Calculated properties

compound	space group	case	functional	remark	result
K2CaTa2O7 (potassium calcium tantalum oxide)	I4/mmm	-	LDA	doubtful: it includes the strain energy of another functional's geometry	ΔEf -3.1 eV/atom
Ti3Ta2NbC6 (titanium tantalum niobium carbide)	P-3m1	-	mBEEF	doubtful: it includes the strain energy of another functional's geometry	ΔEf -0.8 eV/atom
NaCd2GaO4 (sodium cadmium gallium oxide)	I-42m	-	r2SCAN	without LO-TO splitting	highest Γ-point phonon frequency 637 1/cm
PtNiGeO6	Cm	-	mBEEF	doubtful: it includes the strain energy of another functional's geometry	ΔEf -1.1 eV/atom
PbSb2O6-type CaSb2O6	P-31m	-3% biaxial strain in the (0001) plane	PBEsol	without LO-TO splitting	highest Γ-point phonon frequency 660 1/cm
Sr2CaZn2P4 (strontium calcium zinc phosphide)	C2/m	-	GAM	-	ΔEf -0.5 eV/atom
ZnAu2SiTe4	I-4	-	r2SCAN	-	volume 29 Å³/atom
MnCaTe2O8	C2/m	-	SCAN+rVV10	-	net magnetization 0.2 μB/atom
Ge2Si	Imm2	uniaxially strained by -1.5% along [001]	optB88-vdW	-	E(ε) − E(0) 1.526 meV/atom; axial stress under uniaxial loading (tensile positive) -1.402 GPa
Li2HfBr6 (lithium hafnium bromide)	R-3	-	r2SCAN	-	mean electronic dielectric constant ε∞ 3.397; zero-frequency electronic refractive index (directional average) 1.843; birefringence (ne − no) -0.120
Cs2Na2Mg4SbAs3	I4mm	-1.2% biaxial strain in the (001) plane	HSE06	-	computed Eg^dir 1.530 eV
AgAlS2	Pna21	-	optB88-vdW	doubtful: it includes the strain energy of another functional's geometry	ΔEf -0.9 eV/atom
Ti4Cr intermetallic	I4/m	-	PBEsol	-	softest optical mode frequency at q = 0 (negative if unstable) 64.95 1/cm
NbMnFeSn intermetallic	F-43m	-	PBEsol	without LO-TO splitting	highest Γ-point phonon frequency 273 1/cm
Fr2AgScBr2Cl4	I4/mmm	-	PET-MAD-S 1.6 (machine-learned potential)	-	volume 31 Å³/atom
CaInVF6 (calcium indium vanadium fluoride)	P312	-	LDA	-	net magnetization 0.2 μB/atom